First-principles data

harmonic transition-state theory on optB88-vdW//rev-vdW-DF2 predicts that the reaction Ru(CH2CHCH2)2(cod)* → Ru(cyclo[CCH2CH2CHCHCH2CH2CH])(CH2CHCH2)2* + H* on Ru(0001) (cod: 1,5-cyclooctadiene) (remark: the same calculation in rev-vdW-DF2 missed its lab check on barriers; it probably has a faster way to split) has a log10(kf/s⁻¹) at 200 °C of 5.8, a log10(kf/s⁻¹) at 300 °C of 7.1, a log10(kf/s⁻¹) at 400 °C of 8.0, a 300 °C reverse rate constant per site at unit coverages, log10(k/s⁻¹) of -12.2 and a log10 of the reaction probability per gas-surface collision at 300 °C of 0.0.